First-principles data

Crystal  Space group  Case  Functional  Remark  Surface energy [J/m2]
hexagonal Mo5N6  P6_3/mcm  (11-21) slab  r²SCAN  -  2.63
hexagonal BaAlSi  P6_3/mmc  (10-13) slab  GGA-PBE  -  0.72
YIn3Te4  Pm-3m  (100) surface  r²SCAN+rVV10  -  0.38
orthorhombic KLa5In2N2  Pmma  (001) slab  GGA-PBE  -  0.26
trigonal Mg2BeF6  P-31m  (11-21) slab  r²SCAN  -  0.21
BaAl2Si2  I4/mmm  (001) surface, another cut  r²SCAN  -  1.04
B2 ScZn  Pm-3m  (211) slab  GGA-PBE  -  1.40
cubic K2BiTaO6  Fm-3m  (110) slab  r²SCAN+rVV10  may be polar  1.54
cubic Ac3In  Pm-3m  (100) slab  r²SCAN+rVV10  -  0.77
trigonal TiAsSeS  P-3m1  (0001) slab  r²SCAN  -  0.05
trigonal YMgGeCl  P3m1  (01-13) slab  r²SCAN  may be polar  0.52
monoclinic La2Ru2Al  P2_1/c  (100) slab  r²SCAN  -  0.84